Relaxed structures from a DFT study of C on O's site next to W on Hf's site in HfZrO4 (Pc); polar orthorhombic phase, Hf and Zr in alternate (001) planes, on the O site with 1 Hf and 2 Zr at a mean 2.11 Å

They can include metastable forms, forms that only their symmetry keeps from distorting, and reference structures, such as a clean host or a free molecule. Many lattices were held, and may come from another functional. Learned potentials proposed many of the starting structures, and made any amorphous part.

A supercell with the defect (1 C, 23 Hf, 95 O, 1 W and 24 Zr atoms, charge -1, net moment 1 μB), relaxed in HSE06:
144
Lattice="-5.2731 -10.1022 5.0861 -5.25 5.0511 -10.1482 5.2808 -5.0511 -10.1641" pbc="T T T"
Zr -0.127 -1.154 -17.815
O -1.416 -4.881 -16.472
O -1.369 0.199 -16.535
O -0.705 -2.193 -15.969
Hf -2.459 -6.238 -15.193
Hf 0.191 -3.866 -15.23
Hf -2.416 -1.154 -15.248
W -4.901 -8.74 -14.971
O -1.179 -4.867 -13.959
O -3.805 -0.178 -13.971
O -1.171 0.19 -13.998
O -3.81 -5.188 -13.944
C -4.542 -7.928 -13.421
O -1.897 -7.237 -13.422
O -4.553 -2.862 -13.412
O 0.704 -2.867 -13.438
O -1.921 -2.164 -13.443
Zr -2.729 -8.956 -12.665
Zr -0.141 -6.242 -12.688
Zr 2.49 -3.883 -12.693
Zr -2.762 -3.844 -12.673
Zr -0.139 -1.174 -12.709
Zr -2.784 1.192 -12.693
Zr -5.438 -6.133 -12.649
O 3.748 -5.003 -11.531
O -4.008 -10.305 -11.408
O -1.361 -9.948 -11.38
O -4.038 -5.212 -11.382
O 1.181 -5.219 -11.413
O -1.419 -4.877 -11.405
O -4.028 -0.182 -11.412
O -1.394 0.184 -11.433
O -0.705 -7.259 -10.868
O 1.916 -2.859 -10.872
O -3.347 -2.84 -10.866
O -5.973 -2.191 -10.861
O -0.721 -2.202 -10.9
O -3.335 2.18 -10.862
O -3.289 -7.944 -10.79
O -5.964 -7.218 -10.831
Hf -5.046 -8.911 -10.17
Hf 2.819 -6.22 -10.173
Hf 0.176 -3.872 -10.155
Hf -2.439 -1.162 -10.157
Hf -2.429 -11.295 -10.133
Hf 0.203 -8.937 -10.141
Hf -2.434 -6.237 -10.131
Hf -5.074 -3.856 -10.119
Hf -5.071 1.17 -10.135
O 4.08 -4.852 -8.986
O -3.814 -10.286 -8.888
O -1.168 -9.94 -8.868
O -3.809 -5.228 -8.873
O 1.446 -5.228 -8.898
O -6.443 -4.882 -8.88
O -1.182 -4.877 -8.884
O -3.819 -0.189 -8.883
O -6.451 0.181 -8.868
O -1.188 0.179 -8.911
O 3.348 -7.212 -8.352
O 0.7 -2.876 -8.358
O -7.177 -2.195 -8.356
O -1.921 -2.184 -8.37
O -1.917 -12.29 -8.339
O -4.551 -7.933 -8.335
O 0.719 -7.917 -8.35
O -7.193 -7.22 -8.326
O -1.912 -7.228 -8.325
O -4.554 -2.872 -8.326
O -4.562 2.167 -8.332
Zr -0.124 -11.329 -7.584
Zr -2.765 -8.933 -7.609
Zr 2.492 -8.903 -7.605
Zr -5.403 -6.244 -7.606
Zr -0.136 -6.231 -7.606
Zr -8.062 -3.89 -7.611
Zr -2.773 -3.861 -7.601
Zr 2.495 -3.853 -7.645
Zr -5.431 -1.187 -7.583
Zr -0.15 -1.185 -7.627
Zr -2.789 1.191 -7.609
O -1.414 0.165 -6.359
O -4.039 -10.289 -6.342
O 1.213 -10.261 -6.324
O -1.408 -9.956 -6.324
O -9.268 -5.245 -6.316
O -4.031 -5.237 -6.325
O 1.237 -5.217 -6.342
O -6.654 -4.857 -6.328
O -1.402 -4.869 -6.331
O -4.056 -0.176 -6.327
O -8.64 -2.795 -5.901
O -0.713 -12.366 -5.79
O -3.341 -7.913 -5.793
O 1.91 -7.882 -5.801
O -5.978 -7.25 -5.798
O -0.718 -7.249 -5.798
O 1.924 -2.857 -5.796
O -3.358 -2.848 -5.801
O -5.999 -2.2 -5.774
O -0.721 -2.207 -5.823
O -3.345 2.184 -5.78
Hf -2.447 -11.3 -5.062
Hf -5.079 -8.932 -5.085
Hf 0.188 -8.91 -5.071
Hf -7.715 -6.225 -5.089
Hf -2.447 -6.226 -5.071
Hf -5.077 -3.875 -5.067
Hf 0.191 -3.86 -5.065
Hf -2.44 -1.176 -5.068
O -3.843 -10.281 -3.83
O -1.215 -9.88 -3.817
O -9.079 -5.301 -3.794
O -3.822 -5.231 -3.806
O -6.453 -4.88 -3.801
O -1.186 -4.88 -3.816
O -3.828 -0.19 -3.808
O -1.188 0.177 -3.845
O -4.567 -7.926 -3.282
O -7.195 -7.233 -3.265
O -1.935 -7.221 -3.268
O -4.56 -2.876 -3.269
O 0.7 -2.868 -3.266
O -1.919 -2.205 -3.307
O -1.995 -12.211 -3.216
Zr -2.806 -8.907 -2.545
Zr -5.418 -6.247 -2.522
Zr -0.156 -6.232 -2.531
Zr -2.779 -3.861 -2.531
Zr -0.157 -1.151 -2.487
O -4.05 -10.288 -1.27
O -1.414 -4.876 -1.252
O -1.438 -9.885 -1.236
O -4.042 -5.241 -1.245
O -3.365 -7.896 -0.742
O -6.002 -7.278 -0.734
O -3.364 -2.856 -0.731
O -0.724 -2.226 -0.712
Hf -2.454 -11.284 0.012
Hf -5.089 -8.94 -0.008
Hf -2.457 -6.234 0.013
O -3.839 -10.286 1.256
O -3.818 -5.226 1.283
O -4.562 -7.918 1.752
